At the DFT-HSE06 level, a Be-for-B substitution neighboring an Al-for-B substitution (Be_B–Al_B) in h-boron nitride (at the measured lattice, charge 0, spin 1/2, about C1 symmetry, nucleus: B with 3 N at 1.41 to 1.44 Å, 1.41 Å from the atom with the most spin) shows a CQ(¹¹B) of 3.84 MHz, an EFG asymmetry (Vxx − Vyy)/Vzz of 0.07, a spin density integrated over the atom's Voronoi cell of -0.001 electrons, a l = 0 projected spin population in the atom's PAW sphere of -0.005 electrons and a Np↑ − Np↓ in the atom's PAW sphere of -0.013 electrons.
According to DFT-HSE06, an Y-for-Al substitution neighboring a B-for-Al substitution (Y_Al–B_Al) in wurtzite aluminium nitride (charge -1, spin 1/2, about Cs symmetry, nucleus: B with 3 N at 1.52 to 1.59 Å and 2 Al at 2.38 to 2.39 Å, part of the defect and with the most spin) has a CQ(¹¹B) of -0.39 MHz, an EFG asymmetry (Vxx − Vyy)/Vzz of 0.56, a spin density integrated over the atom's Voronoi cell of 0.430 electrons, a l = 0 projected spin population in the atom's PAW sphere of 0.026 electrons and a Np↑ − Np↓ in the atom's PAW sphere of 0.219 electrons.
At the r²SCAN on HSE06 geometries level, an O monovacancy neighboring a B-for-Si substitution (V_O–B_Si) in hafnon (hafnium(IV) silicate) (charge 0, spin 1/2, about Cs symmetry, nucleus: B with 3 O at 1.39 Å, part of the defect, 4.13 Å from the atom with the most spin) shows a CQ(¹¹B) of 3.35 MHz and a spin density integrated over the atom's Voronoi cell of 0.070 electrons.
According to DFT-HSE06, interstitial C neighboring a substitutional B impurity (C_i–B_C) in diamond (carbon) (charge 0, spin 1/2, about Cs symmetry, nucleus: B with 5 C at 1.54 to 1.89 Å, part of the defect, 1.54 Å from the atom with the most spin) has a CQ(¹¹B) of 1.78 MHz, an EFG asymmetry (Vxx − Vyy)/Vzz of 0.30, a spin density integrated over the atom's Voronoi cell of 0.008 electrons, a l = 0 projected spin population in the atom's PAW sphere of -0.003 electrons and a Np↑ − Np↓ in the atom's PAW sphere of -0.004 electrons.